Computed values

Task: estimate the HSE result for N_{Te} in Bi3SbTe6 in R-3m, No. 166 (an ordered alloy, on the 6c site with 3 Bi neighbours at a mean 3.07 Å).
Answer: distance from the N atom to its nearest neighbour, Bi (charge -1) 2.23 Å and displacement of the N atom from the lattice site (charge -1) 1.00 Å